Computed values

formula; symmetry; system; theory; remark; result
calcium palladium aluminum silicide (CaPdAlSi2); #119; under biaxial strain of +1.2% in the (100) plane; DFT-PBEsol; -; calculated Eg 0.0 eV
CdCaAsH; #186; -; MS-B86bl; -; average volume per atom 21 Å³/atom
MgCaLi2Br4Cl2; #1; +2% axial strain along [010] at fixed cross-section; M11; -; calculated Eg 10.6 eV
yttrium tungsten oxide (YWO4); #65; -; DFT-PBEsol; -; "mean density of states in a window of roughly ±0.2 eV centred on EF 0.426 states/eV per atom; VRH shear modulus G 71.40 GPa; Hill-averaged Young's modulus 190.7 GPa; ν (Hill average) 0.335; longitudinal sound velocity vl (polycrystalline) 6.309 km s⁻¹; polycrystalline shear wave velocity 3.141 km s⁻¹"
TaVIr6Al4; I4/mmm; +2.4% uniaxial strain along [001]; DFT-HSE06; without LO-TO splitting; highest phonon wavenumber at q = 0 (without LO–TO splitting) 397 cm⁻¹
intermetallic ScZrRh2; #225; -; DFT-r2SCAN; -; min. optical phonon freq. at Γ (imag. as negative) 119.6 cm⁻¹
lanthanum cadmium silicide (LaCdSi); #109; -; DFT-r2SCAN; -; min. optical phonon freq. at Γ (imag. as negative) 62.46 cm⁻¹
intermetallic W2Cu3Zn; #123; in the W2Ir3Zn lattice; DFT-r2SCAN; -; calculated Eg 0.0 eV
L12 PtCu3; -; -; MS2; doubtful; ⟨vF⟩ 4.683 10⁵ m/s
MgZn2O3; I-4m2; -2.25% biaxial strain in the (110) plane; DFT-PBEsol; -; "strain energy per atom 4.181 meV/atom; mean in-plane stress σ∥ (positive = tensile) -2.506 GPa"
SnCa2Se2S; #44; under biaxial strain of +0.75% in the (001) plane; DFT-PBEsol; doubtful; "one-third of the trace of the high-frequency dielectric tensor 10.21; mean long-wavelength refractive index 3.196"
ytterbium manganese antimonide (YbMn2Sb2); #164; -; MACE-MPA-0 (machine-learned potential); "not the ground state; without LO-TO splitting"; highest phonon wavenumber at q = 0 (without LO–TO splitting) 153 cm⁻¹
YSeF; #186; -; DFT-PBEsol; -; formation energy per atom -2.8 eV/atom
Sn5Te; C2/m; -; DFT-PBEsol; -; average volume per atom 27 Å³/atom
Na2K2SeTe; #99; -; TASK; -; me* 0.34 m_0
palladium carbide (PdC2); #205; -; DFT-PBEsol; -; bulk modulus K 213 GPa
Ba2GeO4; #139; uniaxial [001] strain of +1%; DFT-PBEsol; -; average volume per atom 15 Å³/atom
cesium lanthanum bismuth sulfide (Cs2LaBiS4); #10; -; DFT-HSE06; -; "calculated minimum direct band gap 2.920 eV; directional harmonic mean hole mass ⟨1/mh*⟩⁻¹ 0.579 m_0"
SiN2; #205; under biaxial strain of -2.4% in the (001) plane; PBE0; -; calculated Eg 7.7 eV
half-Heusler PtMgSb; #216; under biaxial strain of -1% in the (110) plane; DFT-PBEsol; -; min. optical phonon freq. at Γ (imag. as negative) 136.9 cm⁻¹
AgBSe2; I-42d; -; SevenNet-l3i5 (machine-learned potential); -; formation energy per atom -0.1 eV/atom
intermetallic Ta2NbV3; #166; -; DFT-HSE06; -; calculated Eg 0.0 eV
Mg2NbPd3; P4/mmm; -; DFT-PBEsol; -; "min. optical phonon freq. at Γ (imag. as negative) 82.76 cm⁻¹; phonon contribution to the basal-plane electrical resistivity at 300 K 15.05 micro-ohm cm; 300 K lattice-scattering resistivity along c 13.01 micro-ohm cm; electron mean free path at 300 K 11.05 nm"
zirconium vanadium carbide (ZrV2C2); #166; -; vdW-DF3-opt1; -; mean density of states in a window of roughly ±0.2 eV centred on EF 0.441 states/eV per atom